DFT results

Formula & Case & Theory & Remark & Result \\
\hline
SiGe (F-43m) with Ga on 1.56% of the Ge sites (3.7×10²⁰ cm⁻³) & ordered alloy, periodic array of neutral dopants, at the undoped r2SCAN lattice, no spin-orbit coupling & DFT (r2SCAN) & not checked against measurements & VBM shift upon doping, with host-core alignment 0.063 eV; valence-band-edge spectral weight after doping 97 %; gallium character of the valence band edge 2.4 %; ΔEC on doping (host-core aligned) 0.028 eV; Bloch spectral weight of the CB edge 99 %; percentage contribution of gallium to the conduction band minimum (CBM) 0.4 % \\
InP (F-43m) with C on 6.25% of the P sites (1.2×10²¹ cm⁻³) & periodic array of neutral dopants, at the undoped r2SCAN+rVV10 lattice, no spin-orbit coupling & TASK on r2SCAN geometries & not checked against measurements & VBM shift upon doping, with host-core alignment 0.088 eV; valence-band-edge spectral weight after doping 98 %; carbon character of the valence band edge 5.4 %; ΔEC on doping (host-core aligned) -0.174 eV; Bloch spectral weight of the CB edge 94 %; percentage contribution of carbon to the conduction band minimum (CBM) 5.4 % \\
bulk Si (Fd-3m) containing Ga_Si defects at a site fraction of 0.781% (3.9×10²⁰ cm⁻³) & periodic array of neutral dopants, at the undoped r2SCAN lattice, no spin-orbit coupling & DFT (r2SCAN) & not checked against measurements & VBM shift upon doping, with host-core alignment 0.084 eV; valence-band-edge spectral weight after doping 93 %; gallium character of the valence band edge 4.1 %; ΔEC on doping (host-core aligned) 0.030 eV; Bloch spectral weight of the CB edge 99 %; percentage contribution of gallium to the conduction band minimum (CBM) 0.6 % \\
GaN:S (P6₃mc) with [S] = 6.1×10²⁰ cm⁻³ (1.39% of N sites) & periodic array of neutral dopants, at the undoped r2SCAN lattice, no spin-orbit coupling & TASK on r2SCAN geometries & not checked against measurements & VBM shift upon doping, with host-core alignment -0.024 eV; valence-band-edge spectral weight after doping 99 %; sulfur character of the valence band edge 0.4 %; ΔEC on doping (host-core aligned) -0.021 eV; Bloch spectral weight of the CB edge 99 %; percentage contribution of sulfur to the conduction band minimum (CBM) 0.5 % \\